DFT results

compound & symmetry & system & functional & remark & result \\
\hline
BaPbHgO2Br2 & Cm & - & HSE06 & - & shortest distance between two atoms 2.009 Å \\
ZnGa2SnN4 & Pmm2 & - & PBEsol & - & bulk modulus 161 GPa \\
Hf2ZnIn & P4/mmm & (110) surface, 10.7 Å film & MS-PBEl & - & work function 3.89 eV \\
Mg3HfTi2N6 & C2/m & C-for-N substitution (C_{N}) (site 2 of 2), substitution level 1/18 & r²SCAN & - & substitution energy 3.97 eV \\
MgCd3HgTe5 & R3m & Bi-for-Te substitution (Bi_{Te}) (next to 3 Cd and 1 Mg), substitution level 1/20 & HSE06 & doubtful: a missing or small moment may come from starting with too little spin, or none & computed widest gap near the Fermi level 0.685 eV; net spin moment of the cell 0.000 μB; largest spin moment on one atom 0.000 μB \\
Y3GaN & Pm-3m & neutral vacancy on the Ga sublattice (V_{Ga}), 40-atom supercell & rMGGAC & - & density of states within about 0.4 eV of the Fermi level 0.557 states/eV per atom \\
akimotoite (MgSiO3) & - & Au-for-Si substitution (Au_{Si}), substitution level 1/8 & r²SCAN & - & net spin moment of the cell 1 μB; largest spin moment on one atom 0.377 μB \\
Ba3Zn2P4 & C2/m & - & PBEsol & - & volume 24.8 Å³ per atom \\
YCo2B2C & I4/mmm & - & SevenNet-0 (machine-learned potential) & - & volume 10.8 Å³ per atom \\
Ga6P3As2Sb & Pm & - & PBEsol+D3 & - & computed widest gap near the Fermi level 0.420 eV; computed gap between filled and empty levels 0.420 eV \\
MgZrN2(1 1 0) surface & I41/amd & 11.0 Å thick & PBEsol & - & computed band gap 0.84 eV \\
MgCu2SnTe4 & P-42m & I-for-Te substitution (I_{Te}), substitution level 1/16 & PBEsol & doubtful: the average over energy may be far from the value at the Fermi level itself, and can even change the other way & density of states within about 0.4 eV of the Fermi level 0.197 states/eV per atom \\
Sc2Te3 & P21/m & (010) surface, 4.1 Å film & WC & - & electron affinity 4.31 eV \\
AgCu5 & Amm2 & (110) surface, 6.7 Å film & AM05 & - & computed band gap 0.00 eV \\
RbGd2CuS4 & Cmcm & - & PBEsol & - & largest spin moment on one atom 6.900 μB \\
PbCdSeTe & R3m & As-for-Te substitution (As_{Te}), substitution level 1/7 & PBEsol & - & substitution energy 1.57 eV \\